DFT-PBEsol predicts that KIrS2 (R3m) has a mean atomic volume of 20 Å³/atom.
DFT (LDA) gives Si2SeS3 (P2_1) a conduction-band effective mass of 0.49 m₀.